| Compound | Space group | System | Functional | Remark | Result |
|---|---|---|---|---|---|
| C | Fd-3m | Fe on C's site, in its lowest form at each charge | DD-r²SCAN | - | principal value of the isotropic elastic dipole tensor, P, for q = 0 (positive = expansive) 22.9 eV |
| diamond-cubic Ge | Fd-3m | Bi on Ge's site, in its lowest form at each charge | r²SCAN | - | triply degenerate eigenvalue of the elastic dipole tensor (q = +1, EF = Ev, > 0 for dilatation of the crystal) 8.1 eV |
| zinc-blende GaP | F-43m | interstitial Ru, in the lowest form on its migration path | GGA-PBEsol | not checked against measurements | principal value of the isotropic elastic dipole tensor, P, for q = 0 (positive = expansive) 3.2 eV |